TiI4 adsorbed on Si(100)-(2×1), with one Cl on each dimer atom, coverage 0.85 per nm², reacted: split into TiClI3 (with Cl from the surface, unbound) and I (on Si), 1 I-Ti bond opened by ωB97M-V//r²SCAN+rVV10 (remark: not checked against measurements; other products may be lower) → reactive adsorption energy relative to the gas-phase molecule (negative = exothermic) -0.69 eV
XeF2 adsorption complex on clean Cu(111), coverage 1.14 per nm², reacted: split into Xe (unbound) and 2 × F (on Cu), 2 Xe-F bonds opened by r²SCAN+rVV10 (remark: this method missed its lab check) → reactive adsorption energy relative to the gas-phase molecule (negative = exothermic) -5.19 eV